monoclinic HfO₂ in P2₁/c, Ti atom occupying a Hf lattice site complexed with a Sn atom occupying a Hf lattice site, charge +1, spin 1/2, about C1 symmetry, nucleus: Sn with 7 O at 2.03 to 2.37 Å, part of the defect, 2.27 Å from the atom with the most spin | r2SCAN on HSE06 geometries | atomic spin population (Voronoi partitioning) -0.005 electrons
4H-SiC in P63mc, Be on Si's site next to Ga on Si's site, 4H polytype, charge 0, spin 1/2, on the hexagonal site of Si and the hexagonal site of Si, about C1 symmetry, nucleus: Si with 4 C at 1.86 to 1.90 Å, 1.86 Å from the atom with the most spin | r2SCAN on HSE06 geometries (remark: not fully relaxed; probably depends on the cell's size) | atomic spin population (Voronoi partitioning) -0.001 electrons
hexagonal La₂O₃ in P3̄m1, missing O atom complexed with a F atom occupying an O lattice site, charge -2, spin 3/2, on the O site with 6 La at a mean 2.73 Å and the O site with 4 La at a mean 2.39 Å, about Cs symmetry, nucleus: La with 6 O at 2.41 to 2.86 Å, 3.69 Å from the atom with the most spin | r2SCAN on HSE06 geometries (remark: the ground state is unsure) | atomic spin population (Voronoi partitioning) 0.171 electrons
diamond cubic Si in Fd3̄m, substitutional Se complexed with substitutional Pt, charge 0, spin 1, about C3v symmetry, nucleus: Se with 3 Si at 2.42 Å and 1 Pt at 2.50 Å, part of the defect, 2.5 Å from the atom with the most spin | r2SCAN on HSE06 geometries (remark: the ground state is unsure; sensitive to the k-mesh) | atomic spin population (Voronoi partitioning) 0.030 electrons
zircon-type HfSiO₄, Ni atom occupying a Hf lattice site, charge -2, spin 1, about C2v symmetry, nucleus: Hf with 8 O at 2.06 to 2.31 Å, 3.43 Å from the atom with the most spin, mean of 2 alike | PBEsol on HSE06 geometries | atomic spin population (Voronoi partitioning) 0.002 electrons
HfZrO₄ in Pc, Y atom occupying a Zr lattice site complexed with a F atom occupying an O lattice site, polar orthorhombic phase, Hf and Zr in alternate (001) planes, charge -1, spin 1/2, on the O site with 1 Hf and 2 Zr at a mean 2.11 Å, about C1 symmetry, nucleus: Y with 7 O at 2.14 to 3.05 Å and 1 F at 2.34 Å, part of the defect, 4.01 Å from the atom with the most spin | r2SCAN on HSE06 geometries (remark: this charge is never the stable one) | atomic spin population (Voronoi partitioning) 0.001 electrons
diamond-cubic Ge, substitutional N complexed with substitutional Al, at the measured lattice, charge -1, spin 1/2, about Cs symmetry, nucleus: Ge with 3 Ge at 2.45 to 2.46 Å, with the most spin | HSE06 (remark: this charge is never the stable one) | atomic spin population (Voronoi partitioning) 0.421 electrons | l = 0 projected spin population in the atom's PAW sphere 0.057 electrons | l = 1 component of the spin population in the atom's PAW sphere 0.190 electrons | N_d↑ − N_d↓ in the atom's PAW sphere -0.001 electrons
beta-Si₃N₄ in P6₃/m, Pd atom occupying a Si lattice site, charge 0, spin 1, about C1 symmetry, nucleus: Si with 4 N at 1.71 to 1.75 Å, 2.89 Å from the atom with the most spin | DD-PBE0 on HSE06 geometries (remark: the ground state is unsure) | atomic spin population (Voronoi partitioning) 0.003 electrons
rutile SnO₂, Cr atom occupying a Sn lattice site, charge +2, spin 1, about C2v symmetry, nucleus: Sn with 6 O at 2.05 to 2.13 Å, 3.16 Å from the atom with the most spin, mean of 2 alike | HSE06 | atomic spin population (Voronoi partitioning) 0.010 electrons | l = 0 projected spin population in the atom's PAW sphere 0.009 electrons | l = 1 component of the spin population in the atom's PAW sphere 0.006 electrons | N_d↑ − N_d↓ in the atom's PAW sphere 0.001 electrons
alpha-Al2O3 in R-3c, C on Al's site next to La on Al's site, charge -2, spin 1/2, about C1 symmetry, nucleus: La with 10 O at 2.13 to 3.09 Å and 1 C at 2.78 Å, part of the defect, 2.78 Å from the atom with the most spin | DD-PBE0 on HSE06 geometries | atomic spin population (Voronoi partitioning) 0.006 electrons